Simulation summary

formula & case & theory & remark & result \\
\hline
hydroxyl-covered α-Al$_2$O$_3$(0001) bearing 5.1 bridging and 5.1 terminal OH per nm² & C atom (in C9H17N2Zr; bonded to H, 2 C and Zr; one of 5 alike) of the adsorbed product of the step O-H* + ZrCp(NMe2)3 → O-Zr(C5H5)(NMe2)2* + HNMe2, surface coverage 0.73 nm⁻² & r²SCAN ΔSCF on r²SCAN+rVV10 geometries & its lab check passed, but had no case like this; the product may have lower forms & core-level C 1s binding energy (from the vacuum level of the adsorbate-free surface, calibrated to one measured line) 290.60 eV \\
intermediate of the gas-phase oxidative addition Ir(Me-amd)(CO) + CH4 → IrH(Me-amd)(CH3)(CO) & singlet, with both the old and the new bonds; Me-amd: N,N'-dimethylacetamidinate & ωB97X-D3(BJ) & - & entropy at 298 K and 1 bar relative to the separated reactants -138.3 J/(mol K); total Hirshfeld charge on the first reactant's atoms -0.10 e \\